DFT results

Mn4AlGe [Amm2]; DFT-r2SCAN; density: 6.29 g/cm³; energy above competing phases: 32 meV/atom; cohesive energy: 3.58 eV/atom; states at Fermi level: 0.39 per eV per atom
Ti$_{12}$W$_{16}$C$_{19}$ [R3m, rhombohedral]; DFT-r2SCAN; bulk modulus: 299 GPa